First-principles data

| Compound | Space group | Case | Theory | Remark | Result |
|---|---|---|---|---|---|
| cubic perovskite SrNbO3 | Pm-3m | r2SCAN structure | HSE06 + Boltzmann transport with a constant mean free path | the same calculation in r2SCAN missed its lab check | ordinary Hall coefficient for ωcτ ≪ 1 at 295 K (RH < 0 for electrons) -3.09 ×10⁻¹⁰ m³/C |
| a-InGaZnO (In:Ga:Zn = 2:1:3) with one O atom replaced by N | - | at an O site originally bonded to Ga at 1.86 Å, Zn at 1.95 Å, Ga at 1.95 Å, Fermi level at the conduction band minimum, against ½N2 and ½O2 | DFT-r2SCAN | a learned potential made the glass; not checked against measurements, and a related check on crystals missed; a single hole may be bound too weakly; one site in one model | formation energy in charge state 0 4.50 eV |